First-principles data

We ran HSE06@PBE on the SrHBr(100) surface [P4/nmm] (12.5 Å thick film) and found that its calculated VBM–CBM gap is 4.73 eV. When a neutral vacant rubidium site (Va_Rb) in Rb₂PbCl₆ [Fm3̄m] (periodic cell with 36 atoms) is calculated with WC, the maximum atom-resolved spin moment is 0.041 μB. When a neutral vacancy (Va_C) (site 2 of 2) in C [R3̄m] (periodic cell with 36 atoms) is calculated with rVV10, the mean radial shift ⟨Δr⟩ of the defect's first neighbours (negative if inward) is 0.054 Å and the maximum host-atom displacement is 0.080 Å. We ran DFT (LDA) on a neutral vacant hafnium site (Va_Hf) (next to 4 C and 2 N) in Hf₄C₃N [Pm3̄m] (periodic cell with 32 atoms) and found that its DOS within ~0.4 eV of EF is 0.186 states/eV per atom. Experimentally, Ga2O3 (C2/m) has a formation enthalpy of -1089 kJ/mol, or -2.257 eV/atom (298.15 K). We ran MACE-MPA-0 (machine-learned potential) on Ga2O3 [R-3] and found that its formation enthalpy is -1.93 eV/atom. When ordered Hf₀.₂₅Zr₀.₇₅Se₂ [P3̄m1] is calculated with PBE+D3(BJ), the isotropic shear modulus μ (Hill approximation) is 26.97 GPa, the E_VRH is 64.62 GPa, the C11 is 115.4 GPa, the C12 is 23.03 GPa, the C13 is 8.25 GPa and the C33 is 46.45 GPa. We ran LAK on Fe₂PtNi₉ [P3̄m1] (remark: doubtful: it includes the strain energy of another functional's geometry) and found that its formation enthalpy is -0.11 eV/atom. We ran DFT-PBEsol on TiCo [Pm3̄m] (remark: doubtful) and found that its spin polarization P close to the Fermi level is 10.46 %. When the ordered Sn₀.₅Ge₀.₅Se₀.₅Te₀.₅(010) surface [R3m] (4.2 Å thick film) is calculated with DFT-PBEsol, the calculated direct band gap is 0.863 eV. When In₄Al₂B₂Sb₇As [Amm2] is calculated with DFT-PBEsol, the energy relative to the composition-weighted average of In₂AlBSb₄ and In₂AlBAs₄ in their Pmm2 forms is -6.183 meV per atom. We ran PBE+D3(BJ) on a sheet of 1T-HfSe2 [P-3m1] (2 layers) and found that its energy of cleavage is 0.45 J m-2. We ran DFT-r2SCAN on MoSeTe [R3m] and found that its electron effective mass m* is 0.49 mₑ.